At the PET-OMat-S+D3(BJ) (machine-learned potential) level, Zr3PtS4Se2Te2 [P1, triclinic] shows a lowest Γ-point phonon frequency excluding acoustic modes (imaginary reported as negative) of 40.53 cm⁻¹.
At the r2SCAN+rVV10 level, Sn2OH2 [C2/m, monoclinic] shows a lowest Γ-point phonon frequency excluding acoustic modes (imaginary reported as negative) of 42.69 cm⁻¹.